formula; symmetry; system; theory; work function [eV]
SrNi2Ge2; I4/mmm; (101) slab, non-spin-polarized; PBE; 4.29
Zr3Pb2C2; R-3m; (0001) slab; r2SCAN+rVV10; 4.95
SrNi2B2C; I4/mmm; (101) slab, non-spin-polarized; r2SCAN; 1.91
La2ThN3; I4/mmm; (110) slab; PBE; 1.58
LaRhH; Cmcm; (111) surface; r2SCAN+rVV10; 2.47
LaPt; Pm-3m; (111) slab; r2SCAN+rVV10; 2.58
LuAcPt; P4/nmm; (001) slab; r2SCAN+rVV10; 2.57
YHfSi; I4/mmm; (001) slab; r2SCAN; 2.91
ScPdAs; P4/nmm; (111) slab; r2SCAN+rVV10; 4.20
LuAcSi; I4/mmm; (001) slab; r2SCAN+rVV10; 2.72
SrRh2; P63/mmc; (10-10) surface; r2SCAN; 2.53
HfIrSi; Pnma; (201) surface; r2SCAN; 4.17
DyIrSi; Pnma; (201) slab; r2SCAN; 3.59
V6O2N; P-31m; (10-10) slab; r2SCAN; 3.78
Ta3BSe; Cmcm; (010) slab; r2SCAN+rVV10; 3.68
BaPtCu; P63/mmc; (10-12) slab; r2SCAN; 3.02
HfPt2; Pnma; (101) slab; r2SCAN; 4.49
1T-niobium disulfide; -; (0001) slab; PBE; 5.37
ZrGa2Al; I-4m2; (110) surface; r2SCAN; 4.14
BaPbP; P4/nmm; (110) slab; r2SCAN; 3.38
RaNi2As2; I4/mmm; (001) slab, non-spin-polarized; r2SCAN; 1.55
marcasite-type copper diselenide; -; (010) slab; PBE; 5.06
Hf2Te; C2/m; (001) slab; r2SCAN+rVV10; 3.42
Sc4HgSi4; Pmmn; (001) slab, another termination; r2SCAN; 3.69
SrCuSb; P63/mmc; (0001) slab; r2SCAN+rVV10; 1.90
beta-ZrSi; Cmcm; (001) surface; PBE; 3.56
HfTi2; P6/mmm; (11-22) slab; r2SCAN; 3.81
Ba3Si4H2; R-3m; (01-18) slab; r2SCAN+rVV10; 2.77
Ba2Pt2H; Immm; (001) surface; r2SCAN; 1.91
Ba5Pd3Sn2; Cmcm; (010) slab; r2SCAN+rVV10; 2.07
PdTl2; Fm-3m; (331) slab; r2SCAN+rVV10; 3.98
AcIrSi; I41md; (110) slab; r2SCAN; 3.24